| compound | space group | case | theory | remark | result |
|---|---|---|---|---|---|
| ZnGaInO$_{4}$ | R3m | Be$_{\mathrm{Ga}}$ center, 1 out of 4 | r2SCAN+D3(BJ) | - | net spin moment of the cell 1 μB; largest spin moment on one atom 0.683 μB |
| MnSr$_{2}$Ge$_{2}$O$_{7}$ melilite | - | neutral V$_{\mathrm{O}}$ center (site 3 of 3), calculated in a cell of 48 atoms | PBEsol | - | net spin moment of the cell 20 μB; largest spin moment on one atom 4.071 μB |
| ordered Ge$_{0.25}$Si$_{0.75}$ | Pmm2 | neutral V$_{\mathrm{Si}}$ center (next to 1 Ge and 3 Si), calculated in a cell of 32 atoms | PBEsol | doubtful | net spin moment of the cell 0.289 μB; largest spin moment on one atom 0.040 μB |
| Zn$_{5}$MgS$_{3}$Se$_{3}$ | Cm | P$_{\mathrm{S}}$ center (next to 2 Mg and 2 Zn), 11.1% P-doped | PBEsol+U | - | net spin moment of the cell 0.988 μB; largest spin moment on one atom 0.227 μB |
| CdBa$_{2}$PoO$_{6}$ | Fm$\bar{3}$m | As$_{\mathrm{Po}}$ center, 1 out of 4 | PBEsol | - | net spin moment of the cell 1.074 μB; largest spin moment on one atom 0.155 μB |
| CsSrF3 | P4/mbm | neutral F vacancy (2-fold site), 30-atom cell | r2SCAN+D4 | - | net spin moment of the cell 1 μB; largest spin moment on one atom 0.029 μB |
| InAgMg$_{2}$S$_{4}$ | I$\bar{4}$2m | Bi$_{\mathrm{Mg}}$ center, 1 out of 10 | r2SCAN+rVV10 | doubtful: the moment doesn't fit the electron count, so bands are partly filled on this k-mesh | net spin moment of the cell 0.750 μB; largest spin moment on one atom 0.193 μB |
| CdMgCs$_{2}$P$_{2}$ | P$\bar{4}$m2 | neutral V$_{\mathrm{P}}$ center, calculated in a cell of 24 atoms | r2SCAN | doubtful | net spin moment of the cell 0.407 μB; largest spin moment on one atom 0.053 μB |
| Ir$_{5}$VSc$_{2}$B$_{2}$ | P4/mbm | Al$_{\mathrm{B}}$ center, 1 out of 8 | PBEsol | doubtful | net spin moment of the cell 0.000 μB |
| ZrSrGeO$_{5}$ | C2/c | neutral V$_{\mathrm{Sr}}$ center, calculated in a cell of 32 atoms | PBEsol | - | net spin moment of the cell 2 μB; largest spin moment on one atom 0.455 μB |
| CuCsC$_{2}$ | P4$_{2}$/mmc | P$_{\mathrm{C}}$ center, 1 out of 16 | AM05 | - | net spin moment of the cell 1 μB; largest spin moment on one atom 0.415 μB |
| CaCsP | P4/nmm | K$_{\mathrm{Ca}}$ center, 1 out of 8 | PBEsol | - | net spin moment of the cell 1 μB; largest spin moment on one atom 0.149 μB |